First-principles data

Compound, Symmetry, Case, Functional, Remark, ³¹P Fermi contact hyperfine constant [MHz], ³¹P dipolar HFC A_dip (A∥ = A_iso + 2A_dip) [MHz]
Ga1 P1, -, "Cd_Ga-Zn_Ga associate, charge -1, spin 1/2, about Cs symmetry, nucleus: P with 3 Ga at 2.33 to 2.35 Å and 1 Cd at 2.51 Å, 4.07 Å from the atom with the most spin", r²SCAN on HSE06 geometries, the isotropic part lacks core polarization, 51.9, 31.2
zinc-blende InP, F-43m, "Sn on In's site next to a vacancy of P, charge +1, spin 1/2, about Cs symmetry, nucleus: P with 4 In at 2.55 to 2.58 Å, 2.55 Å from the atom with the most spin, mean of 2 alike", DD-PBE0 on HSE06 geometries, this charge is never the stable one; the isotropic part lacks core polarization, 84.5, 15.6
4H-SiC, -, "P_Si-Ti_Si associate, 4H polytype, charge 0, spin 1/2, on the quasi-cubic site of Si and the quasi-cubic site of Si, about C1 symmetry, nucleus: P with 4 C at 1.75 to 1.83 Å, part of the defect, 3.16 Å from the atom with the most spin", r²SCAN on HSE06 geometries, the isotropic part lacks core polarization, 198, 5.85
HfSiO4, I41/amd, "P on Si's site next to P on Si's site, charge +1, spin 1/2, about C1 symmetry, nucleus: P with 4 O at 1.60 to 1.68 Å, part of the defect and with the most spin", r²SCAN on HSE06 geometries, this charge is never the stable one; the isotropic part lacks core polarization, 2948, 128